First-principles data

Hf3 N4 V1 (space group Pm3̄m), constrained to the Hf₃TiN₄ lattice by DFT-PBE => spin polarisation in the vicinity of the Fermi level 23.84 %
SiGe3 (space group P-4m2), -3% biaxial strain in the (001) plane by DFT-PBE (remark: doubtful: it includes the strain energy of another functional's geometry) => strain energy E_s 42.36 meV per atom
C1 Si11 (space group Pm), ε_biax = +1% in the (001) plane, all other strains zero by GFN1-xTB (tight binding) => strain energy E_s 2.247 meV per atom, mean in-plane stress σ_∥ (positive = tensile) 1.891 GPa
beta-Mg₃As₂ (space group P3̄m1) by PBE+D3(BJ) (remark: doubtful: the k-points may have missed a band edge, or a crossing of bands) => electron band mass 0.08 m₀